PBE predicts that MoSiC2 in P63mc (-1% biaxial strain in the (0001) plane) has a strain normal to the (0001) plane of 0.527 %.